Bi3InTe6 in R3m, hole transport by HSE06 with spin–orbit coupling → peak τ-scaled power factor σS²/τ at 300 K 3.6 ×10¹⁰ W/(m K² s)
Ta on CdZnTe2(001) by r2SCAN with HSE06 band edges (remark: this method failed a lab check: a barrier's change between two contacts on one III–V crystal; this method failed a lab check: a barrier's change between two nitrides or other such compounds on Si or Ge) → electron barrier height 0.88 eV, hole barrier height 0.59 eV
AlTaO4 in I41md, Cl on O's site, site 8b at 0 0.2 0.25 by r2SCAN with HSE06 band edges (remark: further charges may be stable) → relaxation energy for hole capture in charge state 0 1.03 eV
Eu2Re6S11 in R-3c by r2SCAN+U → magnetic ordering (Curie) temperature 0.39 K, MFA critical temperature T_c 4.5 K, Curie-Weiss temperature θ_CW 4.5 K, magnon bandwidth 0.66 meV
Y4RhBi in P21/m by DFT (r2SCAN) → elastic constant C46 1.5 GPa
Cs2NaGaF6 in R-3m, holes by HSE06 with spin–orbit coupling (remark: The holes are so heavy that they may hop rather than move in bands, which the calculation assumes) → Seebeck coefficient at 900 K and a carrier concentration of 1e+18 cm⁻³ 938 μV K⁻¹, Seebeck coefficient at 900 K and a carrier concentration of 1e+19 cm⁻³ 739 μV K⁻¹, Seebeck coefficient at 900 K and a carrier concentration of 1e+20 cm⁻³ 541 μV K⁻¹, Seebeck coefficient at 900 K and a carrier concentration of 1e+21 cm⁻³ 344 μV K⁻¹
Zr3AuZn3 in Imm2 by DFT (r2SCAN) → V_zz(Au) 35.9 ×10²¹ V/m², Au-site field-gradient asymmetry parameter 0.13, magnitude of the Au quadrupole coupling constant 475 MHz, highest ν_NQR(Au) 238 MHz
Ti5ZnAl3 in P63/mcm by DFT (r2SCAN) → MFA critical temperature T_c 122 K, magnon bandwidth 218 meV, maximum magnon velocity 23 km s⁻¹
TaPd2Pt in I4/mmm by DFT (r2SCAN) → V_zz(Ta) -3.00 ×10²¹ V/m², highest ν_NQR(Ta) 49.3 MHz
BaAg2 (011) [Imma] grown on SiO2 (100) [I-42d] by r2SCAN+rVV10 (remark: this method failed a lab check: work of separation) → interface separation energy 1.24 J/m^2
RbNbO3 in P4mm, Mo on Nb's site, in the growth that favours it most by r2SCAN with HSE06 band edges (remark: further charges may be stable) → defect formation energy at the valence band maximum (q = +1) -1.80 eV
NaCl2F8 in C2/c by DFT (r2SCAN) → electron effective mass m_n* (density of states) 28 m₀, 300 K effective density of conduction-band states N_C 3.7e+21 per cm³, density of states effective mass of holes 32 m₀, valence-band effective DOS at 300 K 4.5e+21 per cm³
CaRuPtGe2 in I-4m2 by DFT (r2SCAN) → magnitude of the Ru quadrupole coupling constant 29.0 MHz, highest ν_NQR(Ru) 8.69 MHz, V_zz(Pt) 10.6 ×10²¹ V/m², Pt-site field-gradient asymmetry parameter 0.00
rhombohedral lanthanum aluminate in R-3c, (Hf_Al + N_O) complex by hybrid DFT (HSE06) (remark: Hf_Al–N_O(+5) is lower with its parts further apart; Hf_Al–N_O(+5) may not be converged) → binding energy of the complex for p-type limit, E_F = E_v (isolated defects minus complex) -0.89 eV
Co3Sn2 in R-3m, 119Sn Mössbauer spectrum by DFT (r2SCAN) → mean isomer shift δ with respect to CaSnO3 or SnO2 1.75 mm/s
KVO2(SO4) in P212121 by DFT (r2SCAN) → root-mean-square displacement of potassium atoms along a at 298 K 0.156 Å, root-mean-square displacement of potassium atoms along b at 298 K 0.160 Å, rms displacement of K along c at 298 K 0.143 Å, root-mean-square displacement of vanadium atoms along a at 298 K 0.105 Å, root-mean-square displacement of vanadium atoms along b at 298 K 0.110 Å, rms displacement of V along c at 298 K 0.101 Å